First-principles data

1. tetragonal CaSb2O4 in P42/mbc: r2SCAN volume 18.7 Å³ per atom
2. monoclinic LiMg2SbP in P21: rev-vdW-DF2 formation energy -0.54 eV per atom